Simulation summary

Within ωB97X-D3(BJ), gaseous SiF3⁺ (singlet, cation of: silicon trifluoride) is found to have a Si–F distance (center to ligand) of 1.522 Å and an angle F-Si-F of 120 degrees.
the second transition state in the aqueous cleavage of the Si-F bond of Si(SiH3)3-F (a cluster model of silicon after a halogen's etch) by OH⁻ (2 further explicit waters, etchant at 1 mol/L, associative path; at this point: Si-F breaks) was studied in B3LYP-D4/C-PCM, where its distance between the central Si and the leaving F equals 2.201 Å and its imaginary frequency (absolute value) equals 127 cm⁻¹.
the gas-phase reaction Si(CH3)3(OCH3) + SiF(OSiH3)3 → SiF(CH3)3 + Si(OCH3)(OSiH3)3 (second reactant: a molecular model of a fluoride; surface modeled: silica) was studied in ωB97X-D3(BJ), where its Si-F distance (new bond, first product) equals 1.62 Å, its Mayer bond order of the new Si-F bond in the first product equals 1.07, its partial atomic charge (Hirshfeld) on Si in product 1 equals 0.45 e, its length of the new silicon–oxygen bond in the second reaction product equals 1.62 Å, its Mayer bond order between the newly bonded Si and O atoms in the second product equals 1.24 and its q_Hirshfeld(Si) at the reaction site in the second product equals 0.60 e.
Within ωB97X-D3(BJ), the transition state for gas-phase ligand exchange between InF3 and Si2H6 to give InHF2 and SiH3SiH2F (along the singlet reaction coordinate) is found to have an incipient Si–F bond distance of 1.93 Å and a Mayer bond index for the forming Si-F bond of 0.51.